Computed values

When Mn_Ru in RuHf2Si2 [C2/m, No. 12] (1 in 6) is calculated with r2SCAN, the substitutional energy is 1.1 eV.

We ran HSE06 on Na_Zr (8-fold site) in Zr3GeO8 [I-42m, No. 121] (1 in 6) (remark: doubtful: it includes the strain energy of another functional's geometry) and found that its substitutional energy is 13.4 eV.

We ran r2SCAN on Ni substituting for Cu in Ti2CoCu [Fm-3m] (1 in 8) and found that its substitutional energy is -0.6 eV.

We ran HSE06 on Ge substituting for Bi in BiInO3 [R3c] (1 in 8) and found that its substitutional energy is 0.9 eV.

When Ag substituting for Ge in α-GeTe [R3m] (1 in 16) is calculated with PET-OMat-S (machine-learned potential), the substitutional energy is 0.1 eV.

When P_N (next to 4 V and 2 W) in W2V2CN3 [Fmm2, No. 42] (1 in 9) is calculated with PBEsol, the substitutional energy is 2.4 eV.

When Cr substituting for Fe in ZrFeZn4 [F-43m] (1 in 4) is calculated with r2SCAN, the substitutional energy is -2.0 eV.

When Fe substituting for Ge in alpha-cristobalite GeO2 [P41212] (1 in 8) is calculated with LDA, the substitutional energy is 2.8 eV.